Computed values

[optB88-vdW] In3GaPSb3 (Pmm2): highest Γ-point phonon frequency of the simulation cell = 287.0 cm⁻¹
[PBEsol] rock-salt gallium mononitride (Fm-3m): highest Γ-point phonon frequency of the simulation cell = 571.0 cm⁻¹
[PBE] Mg3ZnO4 (Pm-3m): highest Γ-point phonon frequency of the simulation cell = 499.5 cm⁻¹, mixing energy relative to MgO and ZnO in the Fm-3m structure = -4.715 meV per atom
[r2SCAN+D3(BJ)-ATM] tetragonal strontium zirconium trioxide: highest Γ-point phonon frequency of the simulation cell = 813.7 cm⁻¹
[PBE] Rb2AgInCl6 double perovskite (Fm-3m): highest Γ-point phonon frequency of the simulation cell = 267.3 cm⁻¹
[MACE-MPA-0 (machine-learned potential)] Na2InAgH4O4 (I-42m) (remark: doubtful: it relaxed to a cell whose proportions differ from the given one's by over 8%): highest Γ-point phonon frequency of the simulation cell = 3575 cm⁻¹, mixing energy relative to NaInH2O2 and NaAgH2O2 in the C2 structure = 5.022 meV per atom
[PBE] Cs5Sr2Bi3 (I4/mmm): highest Γ-point phonon frequency of the simulation cell = 103.8 cm⁻¹
[PBE] InGaTe2 (I222): highest Γ-point phonon frequency of the simulation cell = 198.4 cm⁻¹
[BLYP] Ca2HgSn (I4/mmm): highest Γ-point phonon frequency of the simulation cell = 181.7 cm⁻¹
[rev-vdW-DF2] MgPbO2 (P4mm): highest Γ-point phonon frequency of the simulation cell = 581.2 cm⁻¹
[PBE] BaTe2S (P-421m): highest Γ-point phonon frequency of the simulation cell = 284.7 cm⁻¹
[PET-OMat-S (machine-learned potential)] CaMgWMoO8 (I-4): highest Γ-point phonon frequency of the simulation cell = 845.5 cm⁻¹
[PET-MAD-S 1.6 (machine-learned potential)] AlGaP2 (P-4m2): highest Γ-point phonon frequency of the simulation cell = 429.1 cm⁻¹, mixing energy relative to AlP and GaP in the F-43m structure = 1.361 meV per atom
[r2SCAN] YAlScGaN4 (Cm): highest Γ-point phonon frequency of the simulation cell = 720.5 cm⁻¹, mixing energy relative to Y2ScGaN4 and Al2ScGaN4 in the Cm structure = 70.09 meV per atom
[LDA] Sc2AsP (P4/mmm): highest Γ-point phonon frequency of the simulation cell = 304.9 cm⁻¹, mixing energy relative to ScAs and ScP in the Fm-3m structure = 11.20 meV per atom
[PBEsol] ferroelectric lithium metaniobate: highest Γ-point phonon frequency of the simulation cell = 876.9 cm⁻¹
[PBE] Al4As3P (P-43m): highest Γ-point phonon frequency of the simulation cell = 390.8 cm⁻¹, mixing energy relative to AlP and AlAs in the F-43m structure = 6.084 meV per atom
[PBEsol] SnSi4 (C2): highest Γ-point phonon frequency of the simulation cell = 487.9 cm⁻¹
[PBE] elemental silicon (Si) (Cmcm): highest Γ-point phonon frequency of the simulation cell = 499.0 cm⁻¹
[PBEsol] TiGe3O8 (P3m1): highest Γ-point phonon frequency of the simulation cell = 1059 cm⁻¹
[PBEsol] ScGaAs2 (P3m1): highest Γ-point phonon frequency of the simulation cell = 275.7 cm⁻¹
[LDA] SnSiC2 (P-4m2): highest Γ-point phonon frequency of the simulation cell = 730.6 cm⁻¹, mixing energy relative to SnC and SiC in the F-43m structure = 98.76 meV per atom
[GFN1-xTB (tight binding)] zinc-blende GaP (F-43m): highest Γ-point phonon frequency of the simulation cell = 314.7 cm⁻¹
[PET-MAD-S 1.6+D3(BJ) (machine-learned potential)] Ti3F6Br4Cl2 (C2/m): highest Γ-point phonon frequency of the simulation cell = 582.2 cm⁻¹